Calculated properties

beta-Si₃N₄, substitutional Nb on the Si site, charge -1, spin 1, about Cs symmetry, nucleus: N with 2 Si at 1.69 Å and 1 Nb at 2.13 Å, 2.13 Å from the atom with the most spin by r²SCAN on HSE06 geometries => ¹⁴N nuclear quadrupole coupling constant -1.45 MHz, N↑ − N↓ in the atom's Voronoi cell 0.067 electrons
α-cristobalite SiO2(101) with 4.9 single silanols per nm², band of the bend of OH bonded to Si (mixed with the Si-O stretch of OH bonded to Si; the lower in wavenumber of 2 such; 3 modes per cell) at the reacting site before the step O-MoOCl3* + H → O-MoOCl2* + HCl (earlier: MoOCl4 binds at O-H and loses Cl as HCl), 1.6 nm² cell by DFT (PBEsol) (remark: such values missed their lab check in r2SCAN+rVV10) => harmonic vibrational frequency (intensity-weighted average) 874 cm⁻¹